Computed values

formula; system; theory; remark; solute segregation energy to the energetically preferred site from a substitutional site in bulk NiSi (negative if bound) [eV]
Ru substituting for Ni at the (111) twin boundary in MnP-type NiSi; one solute atom per 1.14 nm²; RPBE; not checked against measurements; -0.24